DFT results

r2SCAN+rVV10 gives HfO2 in the tetragonal P42/nmc phase with 12.5% tellurium substitution on the cation sublattice (fully relaxed, single Hf28Te4O64 SQS) (remark: the tetragonal cell is distorted, and is tetragonal only on average) an average QTAIM atomic charge of Te of 2.48 e, an average QTAIM atomic charge of Hf of 2.73 e and an average QTAIM atomic charge of O of -1.35 e.